Experiment gives Cu5V2O10 (stoiberite, P21/c) a density of 5 g/cm³. r2SCAN+U predicts that Cu$_5$V$_2$O$_{10}$ (P$\bar{1}$) has a density of 4.88 g/cc and a formation energy with respect to competing phases of 12 meV per atom.

DFT-r2SCAN gives SrLaO$_2$(O$_2$) (Cm) a density of 4.85 g/cc, a formation energy with respect to competing phases of 90 meV per atom and an E$_{coh}$ per atom of 5.38 eV per atom.

Experimentally, Cu3SbSe4 (I-42m) has a density of 6 g/cm³ (298 K, pycnometric). DFT-r2SCAN gives famatinite-type Cu$_3$SbSe$_4$ a density of 5.76 g/cc, a formation energy with respect to competing phases of -6 meV per atom, an E$_{coh}$ per atom of 3.28 eV per atom and a total density of states (TDOS) at E$_F$ of 0.24 per eV per atom.

DFT-r2SCAN predicts that ScNi$_4$Ag (F$\bar{4}$3m) has a density of 8.29 g/cc, a formation energy with respect to competing phases of 1 meV per atom, an E$_{coh}$ per atom of 4.52 eV per atom and a total density of states (TDOS) at E$_F$ of 0.79 per eV per atom.